Calculations on h-BaTiO₃ with r2SCAN with independent particles and HSE06's gap, at 589 nm yield a double refraction at 589 nm (if that is longer than the direct-gap wavelength) of 0.031 and a n at 589 nm (for ħω < direct Eg) of 2.31.
With r2SCAN with independent particles and HSE06's gap, at 589 nm, we obtain for LiSr2ReO6 in R-3 a double refraction at 589 nm (if that is longer than the direct-gap wavelength) of 0.000 and a n at 589 nm (for ħω < direct Eg) of 2.34.
Calculations on BaGe₂S₅ in Fd3̄m with r2SCAN+rVV10 with independent particles and HSE06's gap, at 589 nm yield a double refraction at 589 nm (if that is longer than the direct-gap wavelength) of 0.000.
Calculations on KBr2Cl in P4/mmm (gap: HSE06, wavelength: 589, thickness: 500) with r2SCAN+rVV10 with independent particles and HSE06's gap, at 589 nm yield a double refraction at 589 nm (if that is longer than the direct-gap wavelength) of 1.236.